Calculated properties

CH₃NCH* → CH₃N* + CH* on Al-terminated NiAl(100) by rev-vdW-DF2 -> C-N bond length in the transition state (breaking bond) 2.66 angstrom, TS imaginary mode frequency with a frozen slab (absolute value) 216 cm⁻¹, net QTAIM charge on the adsorbate in the transition state -2.75 e, ΔZPE‡ (forward) -0.10 eV
reaction CH3NC* → CH3N* + C* on Sc/Si-terminated ScSi(010) (axes c < a < b) by rev-vdW-DF2 -> C-N bond length in the transition state (breaking bond) 2.31 angstrom, TS imaginary mode frequency with a frozen slab (absolute value) 289 cm⁻¹, net QTAIM charge on the adsorbate in the transition state -2.67 e, ΔZPE‡ (forward) -0.07 eV
splitting of CH₃NH₂* into co-products CH₃* and NH₂* on the (111) face of platinum by rev-vdW-DF2 -> C-N bond length in the transition state (breaking bond) 2.14 angstrom, TS imaginary mode frequency with a frozen slab (absolute value) 663 cm⁻¹, net QTAIM charge on the adsorbate in the transition state 0.07 e, ΔZPE‡ (forward) -0.22 eV